{"compound": "InGaZnO4 (amorphous, low density, 4.75 g/cm³)", "system": "O atom (bonded to 1 In and 2 Zn; 3.35 Å from the defect) at interstitial H (charge +1; as a hydroxyl; nearest metals Ga at 2.4 Å, Zn at 2.5 Å, Zn at 2.7 Å, Zn at 2.7 Å and Zn at 3.2 Å)", "method": "r²SCAN", "remark": "such values missed their lab check; a learned potential made the glass", "C_Q(¹⁷O) [MHz]": 4.71, "quadrupole asymmetry parameter η": 0.38}
{"compound": "a-In–Ga–Zn–O with cation ratio In:Ga:Zn = 3:1:2", "system": "O atom (bonded to 2 In, 1 Ga and 1 Zn; 3.17 Å from the defect) at an O vacancy (charge 0; the missing O was bonded to 2 In and 1 Ga; nearest metals In at 1.7 Å, In at 1.9 Å, Ga at 2.3 Å, In at 3.3 Å and In at 3.7 Å)", "method": "HSE06 on r2SCAN geometries", "remark": "such values missed their lab check; a learned potential made the glass; it may ionize in a larger cell; the sign means little, as η is near 1", "C_Q(¹⁷O) [MHz]": -4.82}
{"compound": "amorphous In-Ga oxide (In:Ga = 1:1)", "system": "O atom (bonded to 1 In and 2 Ga at 1.85 to 2.09 Å), defect-free, quenched sample 1", "method": "r2SCAN with semicore states", "remark": "such values missed their lab check; a learned potential made the glass; the sign means little, as η is near 1", "C_Q(¹⁷O) [MHz]": 2.71}
{"compound": "amorphous In-Zn-O with In:Zn = 1:1", "system": "O atom (bonded to 3 In and 1 Zn; 3.45 Å from the defect) at an O vacancy holding one H (charge +1; as H on metal; the missing O was bonded to 4 In; nearest metals In at 2.1 Å, In at 2.2 Å, In at 2.8 Å, Zn at 3.2 Å and In at 3.2 Å)", "method": "HSE06 on r2SCAN geometries", "remark": "such values missed their lab check; a learned potential made the glass; includes a lasting rearrangement of the glass", "C_Q(¹⁷O) [MHz]": 4.21}
{"compound": "a-In–Ga–Zn–O with cation ratio In:Ga:Zn = 10:1:1", "system": "O atom (bonded to 3 In and 1 Zn; 2.75 Å from the defect) at an O vacancy holding one H (charge +1; as H on metal; the missing O was bonded to 3 In and 1 Zn; nearest metals In at 2.1 Å, In at 2.2 Å, Zn at 2.4 Å, In at 2.8 Å and In at 3.4 Å)", "method": "HSE06 on r2SCAN geometries", "remark": "such values missed their lab check; a learned potential made the glass", "C_Q(¹⁷O) [MHz]": 2.01}
{"compound": "amorphous Ga-Zn oxide (Ga:Zn = 1:1)", "system": "O atom (bonded to 1 Ga and 2 Zn; 2.91 Å from the defect) at an O vacancy (charge 0; the missing O was bonded to 1 Ga and 3 Zn; nearest metals Ga at 1.6 Å, Zn at 1.8 Å, Zn at 2.5 Å, Zn at 2.7 Å and Ga at 3.6 Å)", "method": "LAK on r2SCAN geometries", "remark": "such values missed their lab check; a learned potential made the glass", "C_Q(¹⁷O) [MHz]": 5.09}
{"compound": "amorphous form of Ga2O3", "system": "O atom (bonded to 3 Ga; 3.35 Å from the defect) at interstitial H (charge +1; as a hydroxyl; nearest metals Ga at 2.3 Å, Ga at 2.4 Å, Ga at 2.5 Å, Ga at 2.7 Å and Ga at 3.1 Å)", "method": "r²SCAN", "remark": "such values missed their lab check; a learned potential made the glass", "C_Q(¹⁷O) [MHz]": 5.54, "quadrupole asymmetry parameter η": 0.61}
{"compound": "a-In–Ga–Zn–O with cation ratio In:Ga:Zn = 5:1:6", "system": "O atom (bonded to 1 In, 1 Ga and 2 Zn at 1.88 to 2.19 Å), defect-free quenched configuration #2", "method": "HSE06 on r2SCAN geometries", "remark": "such values missed their lab check; a learned potential made the glass; the sign means little, as η is near 1", "C_Q(¹⁷O) [MHz]": -2.98}
{"compound": "amorphous In-Ga-O with In:Ga = 3:1", "system": "O atom (bonded to 3 In; 2.57 Å from the defect) at interstitial H (charge -1; as a hydroxyl; nearest metals In at 2.6 Å, In at 2.8 Å, In at 2.8 Å, In at 2.9 Å and Ga at 3.0 Å)", "method": "LAK on r2SCAN geometries", "remark": "such values missed their lab check; a learned potential made the glass; the structure isn't a minimum in HSE06; it may ionize in a larger cell; metals trap two of the electrons, and in HSE06 such forms are almost never as stable as charge +1; includes a lasting rearrangement of the glass", "C_Q(¹⁷O) [MHz]": 4.91}
{"compound": "amorphous Ga-Zn-O with Ga:Zn = 1:2", "system": "O atom (bonded to 2 Ga and 2 Zn at 1.86 to 2.15 Å), defect-free quenched configuration #2", "method": "r2SCAN with semicore states", "remark": "such values missed their lab check; a learned potential made the glass", "C_Q(¹⁷O) [MHz]": 3.52}
{"compound": "amorphous In-Ga-Zn oxide (In:Ga:Zn = 2:3:1)", "system": "O atom (bonded to 2 In, 1 Ga and 1 Zn at 1.88 to 2.28 Å), defect-free, quenched sample 2", "method": "LAK on r2SCAN geometries", "remark": "such values missed their lab check; a learned potential made the glass", "C_Q(¹⁷O) [MHz]": -2.85}
{"compound": "amorphous In-Ga-O with In:Ga = 2:1", "system": "O atom (bonded to 3 In and 1 Ga; 2.15 Å from the defect) at an O vacancy (charge 0; the missing O was bonded to 1 In and 2 Ga; nearest metals In at 1.7 Å, Ga at 1.8 Å, Ga at 2.5 Å, Ga at 3.3 Å and In at 3.4 Å)", "method": "r²SCAN", "remark": "such values missed their lab check; a learned potential made the glass; includes a lasting rearrangement of the glass; the sign means little, as η is near 1", "C_Q(¹⁷O) [MHz]": 2.76, "quadrupole asymmetry parameter η": 0.96}
{"compound": "a-In–Ga–Zn–O with cation ratio In:Ga:Zn = 1:3:2", "system": "O atom (bonded to 1 In and 2 Zn; 2.82 Å from the defect) at interstitial H (charge -1; as a hydroxyl; nearest metals Zn at 2.6 Å, In at 2.6 Å, In at 2.7 Å, Ga at 3.0 Å and Ga at 3.1 Å)", "method": "HSE06 on r2SCAN geometries", "remark": "such values missed their lab check; a learned potential made the glass; metals trap two of the electrons, and in HSE06 such forms are almost never as stable as charge +1", "C_Q(¹⁷O) [MHz]": 6.08}
{"compound": "amorphous Ga-Zn-O with Ga:Zn = 2:1", "system": "O atom (bonded to 2 Ga and 1 Zn; 2.97 Å from the defect) at an O vacancy holding one H (charge +1; as H on metal; the missing O was bonded to 3 Ga; nearest metals Ga at 1.8 Å, Ga at 2.0 Å, Ga at 2.3 Å, Zn at 3.2 Å and Ga at 3.3 Å)", "method": "HSE06 on r2SCAN geometries", "remark": "such values missed their lab check; a learned potential made the glass", "C_Q(¹⁷O) [MHz]": 6.09}
{"compound": "amorphous In-Ga-O with In:Ga = 1:5", "system": "O atom (bonded to 3 Ga; 3.11 Å from the defect) at an O vacancy (charge 0; the missing O was bonded to 3 Ga; nearest metals Ga at 1.5 Å, Ga at 1.6 Å, Ga at 2.2 Å, Ga at 3.5 Å and Ga at 3.9 Å)", "method": "r²SCAN", "remark": "such values missed their lab check; a learned potential made the glass", "C_Q(¹⁷O) [MHz]": -4.86, "quadrupole asymmetry parameter η": 0.80}
{"compound": "a-In–Ga–Zn–O with cation ratio In:Ga:Zn = 2:1:1", "system": "O atom (bonded to 2 In and 2 Zn; 3.42 Å from the defect) at interstitial H (charge -1; as a hydroxyl; nearest metals Zn at 2.5 Å, Ga at 2.8 Å, In at 2.8 Å, In at 3.0 Å and In at 3.0 Å)", "method": "r²SCAN", "remark": "such values missed their lab check; a learned potential made the glass; it may ionize in a larger cell; metals trap two of the electrons, and in HSE06 such forms are almost never as stable as charge +1", "C_Q(¹⁷O) [MHz]": -1.41, "quadrupole asymmetry parameter η": 0.67}
{"compound": "amorphous In-Zn-O with In:Zn = 1:3", "system": "O atom (bonded to 1 In and 3 Zn; 2.84 Å from the defect) at an O vacancy holding one H (charge +1; as H on metal; the missing O was bonded to 1 In and 3 Zn; nearest metals Zn at 1.7 Å, In at 2.1 Å, Zn at 2.2 Å, Zn at 2.5 Å and Zn at 3.1 Å)", "method": "r²SCAN", "remark": "such values missed their lab check; a learned potential made the glass", "C_Q(¹⁷O) [MHz]": 2.89, "quadrupole asymmetry parameter η": 0.22}
{"compound": "a-In–Ga–Zn–O with cation ratio In:Ga:Zn = 1:2:1", "system": "O atom (bonded to 1 Ga and 2 Zn; 2.93 Å from the defect) at interstitial H (charge -1; as H on metal; nearest metals Zn at 1.7 Å, Ga at 1.9 Å, Ga at 2.5 Å, Ga at 2.8 Å and Zn at 3.1 Å)", "method": "LAK on r2SCAN geometries", "remark": "such values missed their lab check; a learned potential made the glass; usually not the lowest form at this charge; includes a lasting rearrangement of the glass", "C_Q(¹⁷O) [MHz]": 4.73}
{"compound": "amorphous In-Zn-O with In:Zn = 2:1", "system": "O atom (bonded to 1 In and 2 Zn; 3.26 Å from the defect) at an O vacancy (charge +2; the missing O was bonded to 1 In and 3 Zn; nearest metals Zn at 2.0 Å, Zn at 2.0 Å, Zn at 2.3 Å, In at 2.7 Å and In at 3.3 Å)", "method": "r²SCAN", "remark": "such values missed their lab check; a learned potential made the glass", "C_Q(¹⁷O) [MHz]": 4.20, "quadrupole asymmetry parameter η": 0.63}
{"compound": "amorphous form of In2O3", "system": "O atom (bonded to 3 In at 2.04 to 2.10 Å) (the highest in coupling of 3 such), defect-free quenched configuration #1", "method": "r2SCAN with semicore states", "remark": "such values missed their lab check; a learned potential made the glass", "C_Q(¹⁷O) [MHz]": 4.93}
{"compound": "a-In–Ga–Zn–O with cation ratio In:Ga:Zn = 2:1:2", "system": "O atom (bonded to 2 In and 2 Zn at 1.94 to 2.31 Å), defect-free quenched configuration #1", "method": "r2SCAN with semicore states", "remark": "such values missed their lab check; a learned potential made the glass", "C_Q(¹⁷O) [MHz]": -1.95}
{"compound": "a-In–Ga–Zn–O with cation ratio In:Ga:Zn = 4:2:3", "system": "O atom (bonded to 1 In and 3 Zn; 3.25 Å from the defect) at interstitial H (charge -1; as a hydroxyl; nearest metals Zn at 2.4 Å, Ga at 2.5 Å, Zn at 3.0 Å, In at 3.2 Å and Ga at 3.3 Å)", "method": "r²SCAN", "remark": "such values missed their lab check; a learned potential made the glass; it may ionize in a larger cell; metals trap two of the electrons, and in HSE06 such forms are almost never as stable as charge +1; includes a lasting rearrangement of the glass; the sign means little, as η is near 1", "C_Q(¹⁷O) [MHz]": -1.77, "quadrupole asymmetry parameter η": 1}
{"compound": "a-In–Ga–Zn–O with cation ratio In:Ga:Zn = 3:2:1", "system": "O atom (bonded to 2 In and 1 Ga; 3.91 Å from the defect) at interstitial H (charge -1; as a hydroxyl; nearest metals In at 2.6 Å, In at 2.7 Å, In at 2.9 Å, In at 2.9 Å and Ga at 3.2 Å)", "method": "r²SCAN", "remark": "such values missed their lab check; a learned potential made the glass; it may ionize in a larger cell; metals trap two of the electrons, and in HSE06 such forms are almost never as stable as charge +1", "C_Q(¹⁷O) [MHz]": 4.97, "quadrupole asymmetry parameter η": 0.73}
{"compound": "a-In–Ga–Zn–O with cation ratio In:Ga:Zn = 1:1:2", "system": "O atom (bonded to 2 In and 2 Zn; 3.05 Å from the defect) (the higher in coupling of 2 such) at an O vacancy (charge 0; the missing O was bonded to 1 In, 1 Ga and 2 Zn; nearest metals In at 1.5 Å, Zn at 2.2 Å, Zn at 2.3 Å, Ga at 2.7 Å and Zn at 3.5 Å)", "method": "r²SCAN", "remark": "such values missed their lab check; a learned potential made the glass", "C_Q(¹⁷O) [MHz]": 2.03, "quadrupole asymmetry parameter η": 0.50}